## W(110) (bare) against a-Si$_{3}$N$_{4}$ terminated by NH$_{2}$ at 4.3 per nm² and NH at 4.3 per nm², initial uptake of dicarbonyl(methylcyclopentadienyl)(nitrosyl)molybdenum after the inhibitor acetic acid (100 Pa; a layer with a one-molecule gap in each cell wherever it stays), precursor partial pressure 10 Pa
transition-state theory on optB88-vdW//r²SCAN+rVV10 (no better than guessing on published processes) results
remark: r2SCAN+rVV10 missed its lab check on sticking probabilities; first steps on ideal surfaces, not a film's selectivity; one patch of a glass that a learned potential made; the limits are for a further step that takes 1 s or no time; the slab has a lower form; this approach missed its lab check on selectivity; uptake on W(110) is rough
minimum log10 ratio of the uptake rate on W(110) to that on Si$_{3}$N$_{4}$ at 150 °C: -15.5
minimum log10 ratio of the uptake rate on W(110) to that on Si$_{3}$N$_{4}$ at 250 °C: -13.3
minimum log10 ratio of the uptake rate on W(110) to that on Si$_{3}$N$_{4}$ at 350 °C: -11.8
upper limit of log10 of the uptake rate on W(110) over that on Si$_{3}$N$_{4}$ at 150 °C: -9.0
upper limit of log10 of the uptake rate on W(110) over that on Si$_{3}$N$_{4}$ at 250 °C: -8.1
upper limit of log10 of the uptake rate on W(110) over that on Si$_{3}$N$_{4}$ at 350 °C: -7.4